Computed values

Crystal & Space group & Functional & net spin moment [μB/atom] \\
\hline
AgHgF2 & I4/mmm & DFT-r2SCAN & 0.00 \\
Cs$_{3}$In$_{5}$Ga$_{4}$ & I-4m2, No. 119 & r²SCAN+rVV10 & 0.00 \\
La$_{2}$Fe$_{3}$Sn$_{5}$ & C2/m, No. 12 & DFT-r2SCAN & 0.00 \\
Be4Si2O7(OH)2 & Cmc21 & DFT-r2SCAN & 0.00 \\
Sc2PtAl & Fm-3m & DFT-r2SCAN & 0.00 \\
TeO$_{2}$F$_{2}$ & P2$_{1}$/c, No. 14 & r²SCAN+rVV10 & 0.00 \\
CrFe$_{3}$Ru$_{4}$ & P4/mmm, No. 123 & DFT-r2SCAN & 0.00 \\
Sr4ON2 & P2/m & DFT-r2SCAN & 0.00 \\